DFT results

Compound	Space group	System	Functional	γ_surf [J/m2]
AuCu3-type YIn3	Pm-3m	(111) surface, 7.9 Å film	r2SCAN	0.78